First-principles data

Compound  Symmetry  System  Functional  Remark  Result
luzonite-type Ga3AlAs4  -  manganese replacing aluminum (Mn_Al), chemically ordered alloy, elemental reservoirs (Δμi = 0 for all species)  hybrid DFT (HSE06)  a hybrid suits this metal reservoir poorly; not checked against measurements  formation energy with Fermi level in mid gap 0.33 eV; most stable charge with Fermi level in mid gap -1 e; formation energy with Fermi level at valence band top (charge -1) 1.16 eV
zinc-blende GaSb  F-43m  Bi on Ga's site, with the pure elements as reservoirs  r²SCAN+rVV10 with HSE06 band edges  an unsure finite-size correction; not checked against measurements  formation energy with Fermi level in mid gap 1.93 eV; most stable charge with Fermi level in mid gap 1 e